Computed values

In experiments on O2Zr (monoclinic, P21/c), the mean surface energy is 3.4 J/m² (surface enthalpy, anhydrous surface, averaged over facets, calorimetry on nanoparticles). Within DFT-PBEsol, the (110) surface plane of anatase-type O₂Zr in I4₁/amd (7.1 Å thick film) is found to have a surface energy σ of 1.68 J m⁻².
The (001) surface plane of RhRu in C2/m (4.1 Å thick film) was studied in DFT (r2SCAN), where its electron work function equals 4.99 eV.
Within DFT (LDA), a nanosheet of PbS is found to have a calculated largest energy gap near the Fermi level of 1.473 eV and a calculated energy gap between occupied and unoccupied states of 1.473 eV.
A sheet of 4H-CdI2 in P63mc (1 layer) was studied in PBE+D3(BJ), where its average electron effective mass equals 0.47 m₀.
The (110) surface of cubic BAs in F-43m (5.1 Å film) was studied in DFT (LDA), where its electron work function equals 5.76 eV.
Within AM05, CGeSi₂ in P4̄m2 is found to have a volume per atom of 14.8 Å^3/atom.
Within DFT (LDA), a nanosheet of PtSe₂Te₂Ti in Pm (number of layers: 2) is found to have a N(E) within ~0.2 eV of E_F of 0.277 states/eV per atom.
Within PBE+D3(BJ), substitutional O on the N site (ON) (next to 1 Al and 3 Ga) in ordered Ga₁.₅Al₀.₅NP in P3m1 (1 out of 8) is found to have a N(E) within ~0.4 eV of E_F of 0.073 states/eV per atom.
A neutral Si vacancy (VSi) (site 2 of 5) in ordered Si₂.₅Ge₀.₅N₄ in Pm (28-atom supercell, referenced to the pure elements) was studied in DFT-PBEsol (remark: doubtful: the cell isn't fully relaxed), where its E_form equals 11.86 eV.
A nanosheet of HfSSe in P3m1 (number of layers: 2) was studied in HSE06@PBE, where its conduction band minimum below the vacuum level equals 4.69 eV.
C₃Hf₃N₃TiZr₂ in P31m was studied in DFT-PBEsol, where its N(E) within ~0.4 eV of E_F equals 0.334 states/eV per atom and its alloy formation enthalpy from the P3m1 parent compounds HfZrCN and HfTiCN equals 13.56 meV/atom.
Within DFT-PBE, Ge3Sn2SiN8 in Pm is found to have a G_VRH of 57.12 GPa, a Hill Young's modulus E_H of 147.9 GPa and a maximum zone-centre phonon frequency ω_max of the modelled cell of 877.2 1/cm.
A neutral Ti vacancy in BaTiO3 in Amm2 (under -2.4% of biaxial strain in the (001) plane, 30-atom cell) was studied in DFT-PBEsol, where its average outward relaxation of the first-neighbor shell around the defect equals 0.162 Å and its largest atomic shift in the host crystal equals 0.276 Å.
Within DFT (r2SCAN), a neutral Sb vacancy (6-fold site) in Ge3Sb2Se3Te3 in Cm (33-atom cell) is found to have an average outward relaxation of the first-neighbor shell around the defect of 0.057 Å and a largest atomic shift in the host crystal of 0.430 Å.
A nanosheet of ordered BiSbSe₀.₅Te₂S₀.₅ was studied in DFT (LDA) (remark: doubtful: it includes the strain energy of another functional's geometry), where its ΔE_mix vs. isostructural 2D Bi₂Sb₂SeTe₅ and 2D Bi₂Sb₂SeS₅ equals 15.60 meV/atom.
Within DFT (LDA), AlO₄ScZn in R3m is found to have a lattice parameter a of 3.189 Å and a lattice constant c of 25.04 Å.
The (100) surface plane of ordered Hf₀.₅Ti₀.₅O₂ in C2/m (5.1 Å thick film) was studied in DFT-PBEsol, where its ionization energy equals 6.17 eV.
A (001) film of CrB (about 7 Å thick) was studied in DFT-PBE (remark: doubtful), where its lattice parameter a equals 2.924 Å, its b equals 7.835 Å, its average nearest-neighbor distance ⟨d_NN⟩ equals 1.943 Å and its vertical distance between the top and bottom atoms equals 5.841 Å.
Ti3Nb in Fm-3m was studied in DFT-PBEsol (remark: doubtful: it includes the strain energy of another functional's geometry), where its ΔE_mix vs. Im3̄m Nb and Im3̄m Ti equals -3.574 meV/atom.
Within DFT-PBEsol, the (001) surface plane of BTi in Pnma (6.8 Å thick film) is found to have an electron work function of 3.70 eV.
The (100) surface plane of FeGe₄Mn in I422 (5.9 Å thick film) was studied in DFT-PBE, where its magnetic moment per atom equals 0.62 μB per atom.
A neutral Te vacancy in rock-salt PbTe in Fm-3m (32-atom cell, Te-rich) was studied in PET-OMat-S (machine-learned potential), where its E_form equals 1.84 eV.
Within PBE+D3(BJ), HfVS4 in C2/m is found to have a formation energy of -1.26 eV/atom.
Within DFT-PBEsol, FeNi2O4 in Fd-3m (remark: doubtful) is found to have a lattice parameter a of 8.010 Å, a mass per unit volume of 6.131 g/cm³, an average nearest-neighbor distance ⟨d_NN⟩ of 1.848 Å and an average distance d_avg from Ni to the 6 nearest atoms of 1.965 Å.